DFT results

formula, case, method, effective coordination number (ECN) of Be, average bond length of Be [angstrom], effective coordination number (ECN) of Zn, average bond length of Zn [angstrom], effective coordination number (ECN) of O, average bond length of O [angstrom]
zinc blende BeO with Zn on 8.33% of the cation sites, "stress-free, one quasi-random Be44Zn4O48 cell", r2SCAN+rVV10, 4.0, 1.651, 4.0, 1.893, 3.8, 1.657
zinc blende BeO with Zn on 25% of the cation sites, "stress-free, one quasi-random Be36Zn12O48 cell", r2SCAN+rVV10, 3.9, 1.665, 4.0, 1.918, 3.5, 1.688